Task: estimate the MACE-MPA-0 (machine-learned potential) result for rhombohedral NbTaNa$_{2}$O$_{6}$ (R3, rhombohedral).
Answer: shear modulus (Hill average) 57.66 GPa, Young's modulus (Hill average) 147.4 GPa, elastic constant C11 208.4 GPa, elastic constant C12 68.79 GPa, elastic constant C13 64.18 GPa and elastic constant C33 186.7 GPa